Simulation summary

| Compound | Space group | Functional | Magnetic moment [μB/atom] |
|---|---|---|---|
| cubic RbGeBr3 | - | rev-vdW-DF2 | 0.0 |
| fluorite TiO2 | Fm-3m | DFT-PBE | 0.0 |
| Mg3CoO4 | Pm-3m | DFT-r2SCAN | 0.0 |
| LiVCl3 | P-31m | r2SCAN+U | 0.0 |